Computed values

strained Si₀.₅Ge₀.₅(001)-(2×1):H, lattice-matched in plane to Si (strain −2.0%), reaction H(g) + H* → H2(g) (abstraction by a radical) at a surface Si atom, periodic surface cell, 2.36 nm²; r2SCAN+rVV10 (remark: this method missed its lab check on barriers; no saddle was found; one random arrangement of the alloy); ΔE‡ (from the start of the path): 0.00 eV
β-Si₃N₄(0001) surface with 6.0 NH₂/nm² and 6.0 NH/nm², reaction N-H* + Si2Cl6 → N-Si(SiCl3)Cl2* + HCl (first ligand exchange; SiCl3 = trichlorosilyl), periodic surface cell, 1.50 nm²; HSE06-D3(BJ)//r2SCAN+rVV10 (remark: r2SCAN+rVV10 missed its lab check on barriers); ΔE‡ (from the adsorbed state): 0.71 eV; apparent activation energy (TS relative to the separated reactants): -0.33 eV
α-cristobalite SiO₂(101) with 4.9 Q3 silanols (single Si-OH) per nm², reaction O-SiMe3* + AlMe2(OiPr) → O-AlMe(OiPr)* + SiMe4 (inhibitor's displacement; following O-H* + SiMe3(NMe2) → O-SiMe3* + HNMe2; the grafted Si is bonded to one O of the surface), periodic surface cell, 1.63 nm²; r2SCAN+rVV10 (remark: not checked against measurements; a higher saddle may lie on the way); ΔE‡ (from the adsorbed state): 1.94 eV; apparent activation energy (TS relative to the separated reactants): 0.32 eV; ΔE‡_rev (adsorbed products): 2.09 eV
amorphous WO3 with 4.1 OH per nm² (a model of tungsten's native oxide), reaction C2H5O* → C2H4 + O* + H* at a full inhibitor layer of ethanol (bound by EtOH + OH* → C2H5O* + H2O; 3.4 per nm²), 1.46 nm² cell; r2SCAN+rVV10 (remark: this method missed its lab check on layers' densities and losses; a lower path may exist; may be too low, as electrons probably enter the slab's coarsely sampled conduction band; one patch of a glass that a learned potential made); kinetic barrier: 1.81 eV
clean m-HfO₂(001), etch step HCl(g) → Cl (on 2 Hf) + H (on 1 O) (HCl splitting its H-Cl bond, starting over Hf and O), 1.06 nm^2 surface supercell; r2SCAN+rVV10 (remark: not checked against measurements; no saddle was found; the surface is metastable, as it has a lower form); ΔE‡ relative to the initial state: 0.00 eV
bare Co(0001) slab, reaction CoCp2 → C10H9Co* + H* (by C-H scission; CoCp2 = bis(cyclopentadienyl)cobalt), simulation cell cross-section 0.84 nm²; RPBE//r2SCAN+rVV10 (remark: r2SCAN+rVV10 missed its lab check on barriers; crowded by its periodic images; the adsorbed molecule has a nearly broken bond); barrier height measured from the adsorbed state: -0.56 eV
fluorinated (1̄11) surface of monoclinic ZrO₂ with 18.0 F atoms per nm², ligand transfer F* + GeCl4 → Cl* + GeFCl3, which hands Cl to a top Zr atom (originally bonded to 5 F and 3 O), 1.33 nm^2 surface supercell; r2SCAN+rVV10 (remark: this method missed its lab check on barriers; a higher saddle may lie on the way; the starting site has a lower form; the surface is metastable, as it has a lower form); barrier height measured from the adsorbed state: 0.84 eV; energy of the transition state relative to the isolated reactants: 0.36 eV; barrier for the reverse step, starting from the adsorbed products: 0.08 eV; overall energy barrier, desorption included (largest energy rise from any state to any later state): 0.96 eV
fluorinated β-Ga₂O₃(010) with 11.6×10¹⁴ F/cm², ligand transfer F* + HBr → Br* + HF, which hands Br to a top Ga atom (originally bonded to 3 F and 2 O), 1.37 nm^2 surface supercell; r2SCAN+rVV10 (remark: this method missed its lab check on barriers; the barrier may be largely the molecule's release from another site; the surface is metastable, as it has a lower form); barrier height measured from the adsorbed state: 0.12 eV; energy of the transition state relative to the isolated reactants: -0.62 eV; barrier for the reverse step, starting from the adsorbed products: 1.04 eV; overall energy barrier, desorption included (largest energy rise from any state to any later state): 1.07 eV
a-MoO₃ surface (4.1 OH nm⁻²) representing the native oxide of molybdenum, reaction Ru(dmbd)(CO)3 → C9H9O3Ru* + H* (by C-H scission; Ru(dmbd)(CO)3 = tricarbonyl(2,3-dimethylbutadiene)ruthenium), simulation cell cross-section 1.46 nm²; HSE06-D3(BJ)//r2SCAN+rVV10 (remark: r2SCAN+rVV10 missed its lab check on barriers; an electron probably moves on adsorption; from a constrained structure, not a true saddle; one patch of a glass that a learned potential made); barrier height measured from the adsorbed state: 1.30 eV
otherwise bare InP(001)(2×4) mixed-dimer surface, reaction C2H5* + H* → C2H6(g) (recombinative desorption) at the two atoms of one dimer (In-C2H5 and P-H), periodic surface cell, 2.77 nm²; ωB97M-V//r2SCAN+rVV10 (remark: r2SCAN+rVV10 missed its lab check on barriers; a higher saddle may lie on the way; the surface rearranged as it relaxed); activation energy barrier (Ea): 1.77 eV; ΔE‡_rev (adsorbed products): 2.04 eV
silicon (100) surface in the 2×1 reconstruction with one chlorine atom at each end of every dimer, etch step (*Si)2(*SiCl)SiCl + H2O(g) + H2O(g) → (*Si)2(*SiCl)Si(OH) + HCl(g) + H2O(g) (H2O replacing Cl, with a second H2O as the proton's relay), supercell cross-section 1.18 nm²; HSE06-D3(BJ)//r2SCAN+rVV10 with a CCSD(T) cluster correction (remark: r2SCAN+rVV10 missed its lab check on barriers); barrier height ΔE‡ above the adsorbed pre-reaction complex: 0.25 eV; E(TS) − E(separated reactants): 0.00 eV; ΔE‡_rev (adsorbed products → TS): 0.47 eV; overall activation energy (maximum energy rise from any state to any later state, desorption included): 0.62 eV
Ir(111) with 3.9 O per nm² on its terrace, etch step *IrO2 + *O → IrO3(g) (the Ir is an adatom, and takes O from the terrace), 1.02 nm² cell; RPBE//r2SCAN+rVV10 (remark: not checked against measurements; a higher saddle may lie on the way; its electronic state is in doubt); forward activation energy: 1.02 eV; barrier for the reverse step, starting from the adsorbed products: 0.22 eV